First-principles data

At the TASK level, ScGaAl₂N₄ (space group C2/m, #12) shows a computed minimum vertical band gap of 3.064 eV. At the EV93 level, La3Cu3Bi4 (space group I-43d) shows a computed minimum vertical band gap of 0.377 eV. At the LDA level, Ba₂Al₂O₅ (space group P4/mmm, #123) shows a computed minimum vertical band gap of 0.994 eV. At the r2SCANh level, LaInS2 (space group R-3m) shows a computed minimum vertical band gap of 2.869 eV. According to PBEsol, In6AsP5 (space group P31m) (+3% shear strain between [11-20] and [1-100]) has a computed minimum vertical band gap of 0.374 eV. According to HSE06, CsSbTe₂ (space group R3m, #160) has a computed minimum vertical band gap of 1.661 eV. According to M08-HX, ZnNbVO₆ (space group Cm, #8) (uniaxial strain ∥ [100]: +2%, transverse dimensions constant) has a computed minimum vertical band gap of 7.473 eV. At the HSE06 level, ScZrTaO₆ (space group P4₂nm, #102) (under 10 GPa pressure) shows a computed minimum vertical band gap of 4.812 eV. According to PBE0, BeSnPSb (space group Cc, #9) has a computed minimum vertical band gap of 1.534 eV. At the r2SCAN level, Bi₃O₄At (space group P4/mmm, #123) shows a computed minimum vertical band gap of 1.493 eV. According to PBE0@PBE, LaSn₂BiO₆ (space group R3̄, #148) (in the LaSn₂TaO₆ lattice) has a computed minimum vertical band gap of 3.247 eV. At the SOGGA11 level, C4H2N10O7 (space group Pc) (at 1.5 GPa) shows a computed minimum vertical band gap of 2.175 eV.